Simulation summary

At the r2SCAN level, rhombohedral GaInAg2 (#166) shows an electrons per atom (filled shells, Ag 4d) of 9.8, a band centre from the Fermi level (filled shells, Ag 4d) of -5.15 eV, an electrons per atom (filled shells, In 5s) of 1.2, a band centre from the Fermi level (filled shells, In 5s) of -5.48 eV, an electrons per atom (filled shells, In 5p) of 2.2 and a band centre from the Fermi level (filled shells, In 5p) of -3.83 eV.

According to r2SCAN, Ti4Nb4Rh (I4/mmm) has a states at the Fermi level per eV per atom of its element (Ti 3d) of 1.47, a states at the Fermi level per eV per atom of its element (Nb 4d) of 1.26 and a states at the Fermi level per eV per atom of its element (Rh 4d) of 0.40.

According to r²SCAN+U shifted to the HSE06 gap, monoclinic UKRb2O4 (#12) has a refractive index at 589 nm (at 28° from a) of 1.75, a refractive index at 589 nm (along b) of 1.84 and a refractive index at 589 nm (at 41° from c) of 1.88.

At the r2SCAN level, monoclinic TaZrHf2N4 (#10) shows an interband ε2 (0.5 eV) of 68, an interband ε2 (0.75 eV) of 51, an interband ε2 (1 eV) of 41, an interband ε2 (1.25 eV) of 17, an interband ε2 (1.5 eV) of 9.8 and an interband ε2 (2 eV) of 4.6.

At the r2SCAN level, tetragonal NbYGe (#139) shows a formation energy of -0.72 eV/atom.

According to r2SCAN, Cu14AuGa (Amm2) has a nearest neighbours (Cu–Cu) of 2.50 Å, a nearest neighbours (Cu–Au) of 2.57 Å and a nearest neighbours (Cu–Ga) of 2.57 Å.

According to r²SCAN shifted to the HSE06 gap, orthorhombic zirconia (#62) has a refractive index at 589 nm (along a) of 2.05, a refractive index at 589 nm (along b) of 2.14 and a refractive index at 589 nm (along c) of 1.98. As measured, ZrO2 (phase not stated) has a refractive index of 2.148 (at 633 nm, bulk) and a refractive index of 2.13.

According to r²SCAN shifted to the HSE06 gap, orthorhombic NpO5I (#33) has a refractive index at long wavelengths of 1.90, an electronic permittivity of 3.61, a refractive index at 589 nm of 1.94, a birefringence at long wavelengths of 0.134, a birefringence at 589 nm of 0.143 and a Abbe number of 35.

At the r2SCAN level, orthorhombic Ga5RhSc3 (#38) shows a permittivity at 633 nm (ε1) of 6.1 and a permittivity at 633 nm (ε2) of 23.

At the r2SCAN level, monoclinic Ag2RhLa2 (#12) shows a states at the Fermi level of 0.57 per eV per atom.

At the r²SCAN+U+rVV10 level, Mn2Sb3O5I3 (P-1) shows a distance to the next valence band of its spin of 0.18 eV.

According to r²SCAN+rVV10, monoclinic RhPdSe4 (#10) has a plasma frequency of 3.93 eV, a rms Fermi velocity of 6.75 ×10⁵ m/s, a resistivity times mean free path of 22.6 ×10⁻¹⁶ Ω m², a lowest plasma frequency of 3.13 eV, a highest plasma frequency of 4.55 eV and a resistivity times mean free path along best axis of 18.3 ×10⁻¹⁶ Ω m².